DFT results

With r2SCAN0, we obtain for BiMg8Sc15O32 (space group R-3m) a mean atomic volume of 12 A^3/atom. With RPBE, we obtain for the (1 1 -1) facet of Rb2GeSe3 (space group C2/m) (remark: relaxed again to a c axis 9% longer than its try's) a ΔE_C (RPBE) of 4.58 eV. Calculations on TiIrCu (space group P63/mmc) with r2SCAN meta-GGA yield a net magnetization of 0.0 μ_B/atom. Calculations on Ca3LaP3 (space group R3c) with r2SCAN meta-GGA yield a mass per unit volume of 3.37 g cm⁻³, a decomposition energy (negative if stable) of 6 meV/atom and a cohesive energy per atom of 4.38 eV/atom. Calculations on interstitial Cl (Cl_i) in Hf11N12 (space group P-1) with r2SCAN meta-GGA yield a binding energy of an extra chlorine atom to the host lattice of -3.22 eV, a change in cell volume induced by one extra chlorine atom of 11.9 Å3 and a change in total magnetic moment of the cell on adding one Cl atom of 0.00 Bohr magnetons. With r2SCAN+rVV10, we obtain for the (1 0 5) facet of PbAc4Te3 (space group I4/mmm) a work function Φ of 2.7 eV. Calculations on RaHfO3 (space group Pm-3m) with r2SCAN meta-GGA yield a net magnetization of 0.0 μ_B/atom. Calculations on PrCoC2 (space group Cc) with r2SCAN meta-GGA yield a mean atomic volume of 13 A^3/atom. Calculations on CuMnInSe3 (space group Cm) with HSE06 hybrid DFT yield a calculated smallest valence-to-conduction band separation at the same k-point of 1.32 eV. Calculations on Ho2SnI2 (space group R-3m) with r2SCAN+rVV10 yield a mean atomic volume of 34 A^3/atom. Calculations on the (107) surface of Nb5V2 (space group I4/mmm) with GGA-PBEsol yield a work function Φ of 4.6 eV. With r2SCAN meta-GGA, we obtain for the (001) surface of InB15As8P8 (space group C2) (remark: may be polar) a surface energy of 1.5 J/m2. With HSE06 hybrid DFT, we obtain for Tl2HgSiSe4 (space group I-42m) a hole Fermi surface complexity factor (HSE06) of 2.5, a smallest principal hole effective mass (HSE06) of 0.47 m₀, a maximum effective mass of holes over all directions with the HSE06 hybrid functional of 3.86 m₀, a HSE06 minimum direct VB1–VB2 splitting near the VBM of 0.53 eV, an assured p-type complexity factor at the HSE06 level of 2.5 and an assured DOS mass md* for holes from HSE06 of 1.22 m₀. Calculations on Mg2CdO3 (space group Cmc21) with HSE06 hybrid DFT (remark: or more) yield a minimum vertical separation between the two lowest conduction bands near the CBM (HSE06) of 3 eV. Calculations on Cu5Au6In (space group P2/m) with r2SCAN meta-GGA yield a ΔEf of -0.1 eV/atom. Calculations on ScSeS (space group C2/m) with r2SCAN+rVV10 yield a mean atomic volume of 21 A^3/atom.